Computed values

crystal  space group  system  theory  remark  result  measured
NbTaN2  Imm2  -  DFT-LDA  -  theoretical minimum direct band gap 0.657 eV  -
W2SSe3  P2_1/m  2D slab, 1-layer-thick film  DFT-LDA  doubtful  ionisation energy 5.25 eV  -
PbSn2Cd3Au9  R3  -  revPBE  doubtful: the cell and its end members may not have kept one structure  mixing enthalpy with respect to P3m1 Au3CdPb and P3m1 Au3CdSn -0.917 meV per atom  -
Zr2CO  P4/mmm  (110) surface, 9.2 Å film  r2SCAN meta-GGA  doubtful: it includes the strain energy of another functional's geometry  surface energy 1.38 J/m2  -
MoW3SSe7  P3m1  neutral W monovacancy (site 1 of 3), 36-atom supercell  r2SCAN+D3(BJ)  -  average displacement of first-nearest-neighbor atoms away from the defect site -0.004 angstrom; maximum atomic displacement in the host lattice 0.044 angstrom  -
In2Au3Sb  C2/m  -  DFT (PBE)  -  DOS within ~0.2 eV of EF 0.349 states/eV per atom  -
VNb2CN2  I4/mmm  neutral vanadium monovacancy, pure-element reservoirs, 30-atom supercell  DFT (PBE)  -  formation energy 1.58 eV  -
PdPtFe2  Cmmm  Pd-site Au, 12.5% Au doping  DFT-LDA  -  DOS within ~0.4 eV of EF 0.791 states/eV per atom; spin polarization near EF -48.46 %  -
Zn4TeSe3  P-43m  -  PET-OMAD-S+D3(BJ) (machine-learned potential)  -  average volume per atom 23.0 Å³ per atom  -
ZrTi2TaVN5  Imm2  -  DFT (PBE)  doubtful: the cell and its end members may not have kept one structure  mixing enthalpy with respect to Immm ZrTi2V2N5 and Immm ZrTi2Ta2N5 -9.415 meV per atom  -
SnHfSSe3  P3m1  neutral Sn antisite on the Se site (site 2 of 3), 24-atom supercell  DFT-LDA  -  cell spin magnetic moment 0.000 μ_B; largest local spin magnetic moment μ_spin 0.000 μ_B  -
GaTiSb  Fdd2  -  DFT (PBEsol)  -  theoretical electronic band gap 0.00 eV  -
GaIn3Se4  Cm  2D slab, 1-layer-thick film  PBE+D3(BJ)  -  heat of formation -0.42 eV/atom  -
CdMg2O3(110) slab  I4/mmm  d_slab = 4.4 Å  DFT (PBE)  -  ionisation energy 4.57 eV  -
boron nitride  P-6m2  2D slab, 2L  HSE06@PBE  doubtful  EA 0.96 eV  BN (cubic, F-43m): electron affinity = -0.3 eV
palladium ditelluride  Pa-3  neutral Pd monovacancy, 24-atom supercell  DFT (PBEsol)  -  theoretical highest occupied to lowest unoccupied eigenvalue gap 0.000 eV  -